Simulation summary

We ran r²SCAN on NiCo3MgSc (space group R3m, #160) and found that its formation energy is -0.2 eV per atom.

Measurements on Na2TeO4 (phase not stated) find a formation enthalpy of -1270.7 kJ/mol (298 K). We ran r²SCAN on Na2TeO4 (space group Pbcn, #60) and found that its formation energy is -1.6 eV per atom.

When Ba6Pt11Si3 (space group P3m1) (no spin) is calculated with r²SCAN, the formation energy is -0.9 eV per atom.

We ran r²SCAN on LuRh4B4 (space group P42/nmc) and found that its formation energy is -0.6 eV per atom.

In the lab, MnI2 (P-3m1) shows a formation enthalpy of -59.3 kcal/mol (298 K). We ran r2SCAN+U on MnI2 (space group Fd-3m, #227) and found that its formation energy is -0.9 eV per atom.

We ran PBEsol on Zr3Ca2Li5N7 (space group R3m, #160) and found that its formation energy is -1.2 eV per atom.

We ran r2SCAN+rVV10 on PbNa2Br4 (space group Fd-3m, #227) and found that its formation energy is -1.4 eV per atom.

We ran r2SCAN+U on CrNiRbF6 (space group F-43m, #216) and found that its formation energy is -2.8 eV per atom.

We ran PBE on Rh3YB2 (space group P6/mmm, #191) and found that its formation energy is -0.7 eV per atom.

We ran r²SCAN on Hf2Cs3F11 (space group I4/mmm, #139) and found that its formation energy is -3.7 eV per atom.

When RuLu2C2 (space group Pnma, #62) is calculated with PBE, the formation energy is -0.4 eV per atom.

When NiAsSe (space group P2_13, #198) is calculated with r²SCAN, the formation energy is -0.3 eV per atom.

We ran r²SCAN on chalcopyrite MnSiP2 and found that its formation energy is -0.4 eV per atom.

When InHg3Br3Cl3 (space group R-3, #148) is calculated with r2SCAN+rVV10, the formation energy is -0.8 eV per atom.

We ran r²SCAN on VRhO4 (space group C2/m, #12) and found that its formation energy is -1.8 eV per atom.

When CoPO4 (space group Pnma, #62) is calculated with r2SCAN+U, the formation energy is -1.9 eV per atom.